1. 3C-carborundum, neutral hydrogen interstitial, supercell of 54 atoms, under carbon-rich conditions: DFT (PBEsol) E_form 2.29 eV
2. fluorite-type NbH2 (Fm-3m), neutral Nb vacancy, 48-atom cell, Nb-rich: r2SCAN meta-GGA E_form 1.42 eV